[PBEsol] NiCo8Fe (Pm), Al substituting for Fe, substitution level 1/4: substitution energy = -1.0 eV
[HSE06] ZnCdMg2O4 (Pm), Ag substituting for Cd (site 1 of 2), substitution level 1/4: substitution energy = 3.2 eV
[r2SCAN] hexagonal ZrO (P-62m), In substituting for Zr (6-fold site), 1 in 18: substitution energy = 4.2 eV
[PBEsol] L12 TaCo3 (Pm-3m), Mn substituting for Ta, 1 in 8: substitution energy = 1.7 eV
[LDA] Y4CuIn (P21/m), Sc substituting for Y (12-fold site), 1 in 16 (remark: doubtful: it includes the strain energy of another functional's geometry): substitution energy = 0.1 eV
[r2SCAN+SOC] SnAg2Au (I-4m2), Pt substituting for Ag (site 1 of 2), substitution level 1/16: substitution energy = -0.5 eV
[MACE-MPA-0+D3(BJ) (machine-learned potential)] hexagonal ZnSe, Be substituting for Zn, substitution level 1/24: substitution energy = 0.0 eV
[PBEsol] ZrScP2 (P4/mmm), As substituting for P (next to 2 Sc and 4 Zr), substitution level 1/16: substitution energy = 0.5 eV
[PBEsol] PtSSe, Te substituting for Se (site 2 of 3) in a sheet, substitution level 1/9: substitution energy = 0.2 eV
[r2SCAN] WSi2C3 (P3m1), P substituting for C (next to 4 Si), 1 in 12: substitution energy = 1.2 eV
[vdW-DF3-opt1] zinc-blende BeSe (F-43m), Sn substituting for Be, substitution level 1/16 (remark: doubtful: it includes the strain energy of another functional's geometry): substitution energy = 3.5 eV
[HSE06] Nb2HfP (Cmcm), Ti substituting for Hf, substitution level 1/6: substitution energy = 0.4 eV
[r2SCAN+rVV10] 2H delafossite AlCuO2, Co substituting for Al, substitution level 1/8 (remark: doubtful: it includes the strain energy of another functional's geometry): substitution energy = 4.8 eV
[PET-MAD-S 1.6 (machine-learned potential)] chalcopyrite GaAgS2 (I-42d), Na substituting for Ga, substitution level 1/10: substitution energy = 1.5 eV
[PBEsol] InPt2Ba5 (Fmmm), Ge substituting for In, substitution level 1/4: substitution energy = -0.3 eV
[BEEF-vdW] Sn3Ge4 (P-1), Tl substituting for Sn (site 3 of 3), substitution level 1/12 (remark: doubtful: it includes the strain energy of another functional's geometry): substitution energy = 0.8 eV
[AM05] HgCuSeBr (Pmma), Sb substituting for Hg (site 2 of 2), substitution level 1/8 (remark: doubtful: it includes the strain energy of another functional's geometry): substitution energy = 1.6 eV
[PET-OMat-S (machine-learned potential)] Y3SeS2 (P-3m1), Hf substituting for Y (next to 6 S), 1 in 12: substitution energy = 2.0 eV
[r2SCAN+rVV10] Sn5Cu4Au2Pd (P3m1), Mn substituting for Cu (site 1 of 4), substitution level 1/12 (remark: doubtful: it includes the strain energy of another functional's geometry): substitution energy = 0.0 eV
[r2SCAN] NbTiCr2N4 (P1), Cl substituting for N (site 5 of 8), substitution level 1/16 (remark: doubtful: it includes the strain energy of another functional's geometry): substitution energy = 4.1 eV
[WC] Ba2ScAsO6 (Fm-3m), S substituting for O, 1 in 24 (remark: doubtful: it includes the strain energy of another functional's geometry): substitution energy = 4.3 eV
[vdW-DF2] Rb2PoBr6 (Fm-3m), In substituting for Po, substitution level 1/4 (remark: doubtful: it includes the strain energy of another functional's geometry): substitution energy = -0.2 eV
[r2SCAN] Ti (C2/m), Hf substitutional (site 1 of 2), substitution level 1/36: substitution energy = 0.2 eV
[r2SCAN] orthorhombic YLaO3 (Pnma), Pb substituting for Y, substitution level 1/8: substitution energy = 7.8 eV